{"compound": "Ge₃Sn", "space_group": "P3m1", "system": "neutral Ge(Sn) defect (site 2 of 2), supercell of 32 atoms", "method": "DFT-PBEsol", "mean outward relaxation of the nearest neighbours around the defect [Å]": -0.115, "largest displacement magnitude among host-lattice atoms [Å]": 0.125}
{"compound": "Al₂Ga₃InSb₆", "space_group": "Cm", "system": "neutral Sb(Ga) defect (site 2 of 2), pure-element reservoirs, 36-atom supercell", "method": "DFT (r2SCAN)", "defect formation enthalpy ΔHf [eV]": 1.90}
{"compound": "FeO", "space_group": "P42/mmc", "system": "(101) surface, 7.4 Å film", "method": "DFT (r2SCAN)", "remark": "not the ground state", "density of states at the Fermi level [states/eV per atom]": 0.452, "DOS spin polarization near EF [%]": -26.40, "highest spin moment of any atom [μB]": 3.364}
{"compound": "2H-WTe2", "space_group": "P63/mmc", "system": "sheet, 1 layer", "method": "rVV10", "hole effective mass mh* harmonically averaged over directions [m₀]": 0.420}
{"compound": "HfZrCN", "space_group": "R3m", "system": "(11-20) surface, 8.1 Å film", "method": "DFT-PBEsol", "avg. NN distance rNN [Å]": 2.182, "film thickness measured between the outermost atomic centers [Å]": 6.455, "shortest nearest-neighbor distance [Å]": 2.112}
{"compound": "C₃Ge₂Si₅", "space_group": "C2", "system": "Al(Si) defect (site 3 of 3), x_Al = 6.67%", "method": "DFT (r2SCAN)", "theoretical largest eigenvalue gap in the neighborhood of the Fermi level [eV]": 0.271, "theoretical energy of the lowest unoccupied state relative to the highest occupied state [eV]": 0.000}
{"compound": "GeMg₂N₄Si", "space_group": "Pc", "method": "GLLB-SC", "CBM effective mass [m₀]": 0.33}
{"compound": "Mo₃Se₅Te₃W", "space_group": "P3m1", "system": "neutral Va(Se) defect (site 2 of 5), pure-element reservoirs, 36-atom supercell", "method": "vdW-DF-C09", "remark": "doubtful: it includes the strain energy of another functional's geometry", "defect formation enthalpy ΔHf [eV]": 3.45}
{"compound": "(010)-oriented GaIn₃Te₄ surface", "space_group": "P-1", "system": "slab thickness = 7.0 Å", "method": "DFT (r2SCAN)", "theoretical band gap [eV]": 0.00}
{"compound": "(110)-oriented GaSc surface", "space_group": "Pm-3m", "system": "slab thickness = 14.2 Å", "method": "DFT-PBE", "E_vac − EF [eV]": 3.79}
{"compound": "(010)-oriented AlIn₂PSb₂ surface", "space_group": "Imm2", "system": "slab thickness = 4.4 Å", "method": "hybrid DFT (HSE06)", "theoretical direct band gap [eV]": 1.294}
{"compound": "CaMg₂O₈Sr", "space_group": "P-1", "method": "DFT-PBEsol", "CBM effective mass [m₀]": 1.72}
{"compound": "Cd3Zn5S8", "space_group": "P3m1", "method": "DFT-PBEsol", "theoretical largest eigenvalue gap in the neighborhood of the Fermi level [eV]": 1.190, "theoretical energy of the lowest unoccupied state relative to the highest occupied state [eV]": 1.190}
{"compound": "Ge₂N₈Si₃Sn", "space_group": "Pm", "method": "PET-OMat-S+D3(BJ) (machine-learned potential)", "enthalpy of formation [eV/atom]": -0.60}
{"compound": "(010)-oriented thallium(I) metavanadate surface", "space_group": "Pbcm", "system": "slab thickness = 16.4 Å", "method": "AM05", "theoretical band gap [eV]": 2.66}
{"compound": "Al₃AsGaP₃", "space_group": "Cm", "method": "DFT-PBE", "average volume per atom [Å³ per atom]": 21.5}
{"compound": "SSe₂Sn₃", "space_group": "P-3m1", "system": "neutral Va(Sn) defect (next to 6 Se), pure-element reservoirs, 24-atom supercell", "method": "DFT (LDA)", "remark": "doubtful", "defect formation enthalpy ΔHf [eV]": 0.95}
{"compound": "BeGaTa₃", "space_group": "C2/m", "system": "Sn(Ga) defect, 1/6 substitution", "method": "DFT-PBEsol", "density of states within about 0.4 eV of the Fermi energy [states/eV per atom]": 0.506}
{"compound": "SnGeSi4", "space_group": "P3m1", "method": "DFT (r2SCAN)", "hole effective mass mh* harmonically averaged over directions [m₀]": 0.172}
{"compound": "GaAl3B2As5P", "space_group": "Cm", "method": "PET-OMat-S (machine-learned potential)", "longitudinal wave velocity of the polycrystalline aggregate [km s⁻¹]": 6.029, "vt (polycrystal) [km s⁻¹]": 3.500, "ΘD (elastic) [K]": 429.0}
{"compound": "O₂PbZn", "space_group": "P4mm", "system": "atomically thin sheet, layer count 2", "method": "hybrid DFT (HSE06)", "theoretical band gap [eV]": 2.26}
{"compound": "SSeTi", "system": "As(S) defect in a sheet, 1/12 substitution", "method": "DFT-PBEsol", "ΔE_sub [eV]": 2.10}
{"compound": "MgY₂", "space_group": "R32", "system": "La(Y) defect (next to 4 Mg and 8 Y), 1/16 substitution", "method": "rev-vdW-DF2", "remark": "doubtful: it includes the strain energy of another functional's geometry", "ΔE_sub [eV]": -0.03}
{"compound": "(0001)-oriented Ga₃Ni₂ surface", "space_group": "P-3m1", "system": "slab thickness = 4.9 Å", "method": "DFT-PBE", "density of states within about 0.2 eV of the Fermi energy [states/eV per atom]": 0.568}
{"compound": "Sn2Pb6Se5S3", "space_group": "Pm", "method": "PET-OMat-S (machine-learned potential)", "enthalpy of formation [eV/atom]": -0.52}
{"compound": "C₂Hf₂N₃Ti₃", "space_group": "R3m", "system": "Zr(Hf) defect (site 1 of 2), 1/8 substitution", "method": "DFT-PBEsol", "density of states within about 0.4 eV of the Fermi energy [states/eV per atom]": 0.304}
{"compound": "PdPtTe₄", "space_group": "P2₁/c", "method": "DFT-PBE", "theoretical energy of the lowest unoccupied state relative to the highest occupied state [eV]": 0.000}
{"compound": "Al₂AsIn₃P₄", "space_group": "P1", "system": "Ti(In) defect (site 1 of 3), 1/9 substitution", "method": "DFT-PBE", "cell spin magnetic moment [μB]": 0.998, "highest spin moment of any atom [μB]": 0.730}
{"compound": "ClPZr", "space_group": "P3m1", "system": "neutral Zrᵢ defect, 27-atom simulation cell, +0.8% equibiaxial strain parallel to (0001)", "method": "DFT (LDA)", "highest spin moment of any atom [μB]": 0.000}
{"compound": "Bi₂GeTe₄", "space_group": "R-3m", "system": "atomically thin sheet, 1 monolayer", "method": "DFT (LDA)", "cleavage energy [J/m^2]": 0.28}
{"compound": "GeS₄Sn", "space_group": "P2/m", "system": "atomically thin sheet, 1 monolayer", "method": "DFT (LDA)", "theoretical band gap [eV]": 0.90}
{"compound": "calcium subnitride", "space_group": "R-3m", "method": "DFT (r2SCAN)", "density of states within about 0.2 eV of the Fermi energy [states/eV per atom]": 0.268, "avg. Fermi velocity vF [10⁵ m/s]": 5.168}